At the LAK on r2SCAN geometries level, a Ga atom (neighbours O at 1.84, 1.95, 2.02 and 2.06 Å; nearest metal Ga at 2.73 Å; 1.74 Å from the defect) with the most spin in its sphere at an O vacancy (charge +1; the missing O was bonded to 1 In and 2 Ga; nearest metals Ga at 1.7 Å, Ga at 1.8 Å, In at 2.5 Å, In at 3.5 Å and In at 3.8 Å) in amorphous ternary oxide containing indium and gallium in a mole ratio of 1 to 1 (remark: not checked against measurements; a learned potential made the glass; the isotropic part lacks core polarization; this form is never the stable one in HSE06) shows an isotropic ⁶⁹Ga hyperfine coupling of 1350 MHz, a principal ⁶⁹Ga hyperfine value (smallest in size) of 1289 MHz, a principal ⁶⁹Ga hyperfine value (middle in size) of 1292 MHz and a principal ⁶⁹Ga hyperfine value (largest in size) of 1468 MHz.
At the PBE0-D3(BJ)//ωB97X-D3(BJ) level, the gas-phase ligand exchange MoH2Cp2 + SiH2Cl2 → MoHCp2Cl + SiH3Cl (remark: not checked against measurements) shows a reaction enthalpy at 298 K of 34.3 kJ/mol.
At the scalar-relativistic r2SCAN level, an isolated system of one neutral strontium atom and one neutral molybdenum atom (lowest electronic state found, relative to the separated-atom limit) (remark: not checked against measurements) shows an interaction energy (2.4 Å apart) of 0.558 eV, an interaction energy (2.6 Å apart) of 0.224 eV, an interaction energy (2.8 Å apart) of -0.104 eV and an interaction energy (3 Å apart) of -0.407 eV.
At the transition-state theory on HSE06-D3(BJ)//r2SCAN+rVV10 level, the reaction O-H* + MoO2Cl2 → O-MoO2Cl* + HCl at a full inhibitor layer of pinacolborane (bound by HBpin + H* → BC6H12O2* + H2; 2.8 per nm²), less one molecule per cell, on a-SiO$_2$ with an OH site density of 4.1 sites/nm² (1.45 nm² supercell, gas pressure 10 Pa) (remark: not checked against measurements; one patch of a glass that a learned potential made; the slab has a lower form; with estimated vibrations) shows a log10 of the net rate per site in s⁻¹, ignoring competing reactions (250 °C) of -1.0, a log10 of the net rate per site in s⁻¹, ignoring competing reactions (400 °C) of -0.9 and a log10 of the net rate per site in s⁻¹, ignoring competing reactions (550 °C) of -0.9.
According to RPBE//r2SCAN+rVV10, the clean W(110) surface after uptake of 10.6 H atoms/nm² (0.85 nm² slab cell) (remark: r2SCAN+rVV10 missed its lab check on level shifts) has a work function of 4.37 eV and a change in work function from the unmodified surface of -0.27 eV.
According to r2SCAN with HSE06 band edges, the C interstitial in InAl$_7$N$_8$ (Cm) (ordered alloy) (remark: a lower state may be missing) has a zero phonon line (electron capture at charge +2) of 2.61 eV, a relaxation energy (electron capture at charge +2) of 1.44 eV, a mean phonon energy (electron capture at charge +2) of 104 meV, a classical barrier to nonradiative capture (electron capture at charge +2) of 0.24 eV and an emission width at 300 K (electron capture at charge +2) of 0.93 eV.
According to rev-vdW-DF2//r2SCAN+rVV10, the reaction SiMe3(NEt2) → C7H18NSi* + H* (by C-H scission, with the H going to the surface's N; SiMe3(NEt2) = (diethylamino)trimethylsilane) on clean (100) surface of TiN (in-plane cell area 1.16 nm²) (remark: not checked against measurements) has a reaction energy (from the separated reactants to the adsorbed products) of 0.22 eV.
At the DD-PBE0 on r2SCAN+rVV10 geometries level, a (110) SrTiO$_3$/LaScO$_3$ perovskite SL (m = 1 and n = 1 cation layers, stress σ = 0, P21) (remark: not checked against measurements) shows a calculated band gap of 4.83 eV.
According to r2SCAN+SOC + Boltzmann transport with a constant mean free path, cubic platinum dibismuthide (r2SCAN lattice parameters and atomic positions) (remark: not checked against measurements; without dispersion, so weakly bound layers or chains may lie too far apart) has a transverse orbital magnetoresistance Δρ/ρ (averaged over three axes, with field times mean free path at 100 T nm) of 4.0 %, a transverse orbital magnetoresistance Δρ/ρ (averaged over three axes, with field times mean free path at 1000 T nm) of 180 %, a longitudinal orbital magnetoresistance Δρ/ρ (averaged over three axes, with field times mean free path at 100 T nm) of 1.2 % and a longitudinal orbital magnetoresistance Δρ/ρ (averaged over three axes, with field times mean free path at 1000 T nm) of 15 %.
According to ωB97M-V//ωB97X-D3(BJ), H loss from WHCl$_2$⁺ to give WCl$_2$⁺ in the gas phase (remark: not checked against measurements) has a dissociation energy at 0 K of 2.87 eV.
At the PBE0-D3(BJ)//ωB97X-D3(BJ) level, gaseous BMeCl2 (name: dichloro(methyl)borane) shows a vertical ionization energy of 11.22 eV and an adiabatic ionization energy of 10.72 eV.
According to DD-RSH-CAM, a C dopant on a Sr site in cubic strontium titanium trioxide (Pm-3m) has a transition level above valence band (+2/0) of 4.04 eV and a transition level below conduction band (+2/0) of 0.23 eV.
At the HSE06 on r2SCAN geometries level, an H atom (neighbours Zn at 1.76 Å (which has 4 O), Zn at 1.78 Å (3 O); nearest O at 2.35 and 2.64 Å) with the most spin in its sphere at interstitial H (charge 0; as H on metal; nearest metals Zn at 1.8 Å, Zn at 1.8 Å, In at 3.0 Å, In at 3.1 Å and Zn at 3.2 Å) in amorphous In-Zn oxide (In:Zn = 1:2) (remark: a learned potential made the glass; the structure isn't a minimum in HSE06; this form is never the stable one in HSE06) shows an isotropic ¹H hyperfine coupling of 831 MHz, a principal ¹H hyperfine value (smallest in size) of 828 MHz, a principal ¹H hyperfine value (middle in size) of 830 MHz and a principal ¹H hyperfine value (largest in size) of 833 MHz.
According to r2SCAN+rVV10 on rev-vdW-DF2 geometries, an ordered monolayer of the thiol C12H26S (R-SH → RS* + ½ H2, R = dodecyl) on bare Ag(111) (5.56 molecules per nm², 2 per cell) (remark: not checked against measurements; without the metal adatoms that real thiolates bind) has a reaction energy per molecule (from the uncoated surface and the gas, negative if favourable) of -1.78 eV.
According to r²SCAN, a freestanding 3.04 nm thick membrane with (100) surface orientation, made of elemental rhodium (Fm-3m) (16-monolayer film, J ∥ [011], 300 K) (remark: not checked against measurements) has a ballistic conductance per width of 70.0 G₀/nm, a ballistic conductance per cross-sectional area of 1.78 ×10¹⁵ S/m², a ratio to the bulk's ballistic conductance per area of 0.771 and a ratio to the bulk's conductivity (at the same constant relaxation time) of 0.624.
According to HSE, an O vacancy next to 2 substitutional N on 2 neighboring O sites, near the interface of amorphous HfO$_2$ on amorphous In$_3$GaZn$_2$O$_8$ (z = 0.1 Å into amorphous HfO$_2$, with z = 0 at interface 1) (remark: one site in one model; the defect moves or rebonds away from this site) has a net spin moment (charge state 0) of 0.00 μB.
At the LAK on r2SCAN geometries level, an O atom (bonded to 2 In and 1 Zn; to 2 In and 2 Zn without the defect; 1.64 Å from the defect) at interstitial H (charge +1; as a hydroxyl; nearest metals Zn at 2.4 Å, In at 2.7 Å, In at 2.9 Å, In at 2.9 Å and In at 2.9 Å) in amorphous InGaZnO_x (In/Ga/Zn molar ratio 5/1/3) (remark: such values missed their lab check; a learned potential made the glass; includes a lasting rearrangement of the glass) shows a quadrupole coupling C_Q of ¹⁷O of 3.08 MHz.
At the r2SCAN+rVV10 level, a TiO$_2$/SnO$_2$ superlattice (rutile phase, (100) stacking) (Pc phase at zero stress, repeating sequence of 2 and 2 cation layers) (remark: not checked against measurements) shows a share of O in the valence band edge of 0.99, a share of Ti in the conduction band edge of 0.75, a share of O in the conduction band edge of 0.15 and a share of Sn in the conduction band edge of 0.10.
At the RPBE ΔSCF on r2SCAN+rVV10 geometries level, an O atom (bonded to O, and to Ti of the surface) of intact adsorbed O2 on bare C54-TiSi2(001) (coverage 0.64 per nm²) (remark: its lab check passed, but had no case like this; the thin slab distorts; the surface is metastable, as it has a lower form; at best metastable, as a reacted form is lower) shows a core-level O 1s binding energy (from the Fermi level, calibrated to one measured line) of 531.14 eV.
At the HSE06 on r2SCAN geometries level, a Zn atom (bonded to 5 O; 3.69 Å from the defect) at an O vacancy (charge 0; the missing O was bonded to 2 In and 1 Zn; nearest metals In at 1.7 Å, Zn at 1.8 Å, In at 1.9 Å, In at 3.3 Å and Zn at 3.3 Å) in amorphous InGaZnO_x (In/Ga/Zn molar ratio 3/1/1) (remark: such values missed their lab check; a learned potential made the glass; it may ionize in a larger cell; includes a lasting rearrangement of the glass) shows a quadrupole coupling C_Q of ⁶⁷Zn of 12.6 MHz.
According to r2SCAN+rVV10, initially bare Ru(0001), after adsorbing 1.3 F per nm² (0.76 nm² cell) has a number of broken back bonds in the cell of 0.0.
According to r²SCAN, a Pd dopant on a Ga site in α-gallium sesquioxide (remark: this charge state isn't settled) has a Bader charge of the Pd atom (defect charge +2) of 1.59 e.
At the rev-vdW-DF2 level, the surface dissociation step CH$_2$N* + * → CH$_2$* + N* on Al/Ir-terminated IrAl(110) (remark: this method missed its lab check) shows an activation barrier from the adsorbed reactant of 2.08 eV.
According to optB88-vdW//rev-vdW-DF2, the reaction Ir(Me-amd)(CO)2* + O* → Ir(CH3NC(CH3)NCH2)(CO)2* + OH* on Ir(111) (Me-amd: N,N'-dimethylacetamidinate) (remark: this method puts whole depositions too far uphill) has a reaction energy (each species adsorbed separately) of 0.04 eV.